OH adsorbed on the Mo(110)(2×1)-O surface with O in threefold hollows at 1/2 ML, coverage 0.89 per nm², intact; rev-vdW-DF2; shortest bond from adsorbate O to surface Mo 2.10 Å
OH adsorbate on a bare β-Mo<sub>2</sub>N(001) slab, coverage 0.69 per nm², intact; r2SCAN+rVV10 (remark: the surface is metastable, as it has a lower form); shortest bond from adsorbate O to surface Mo 1.95 Å; largest change in O-H bond length on adsorption -0.010 Å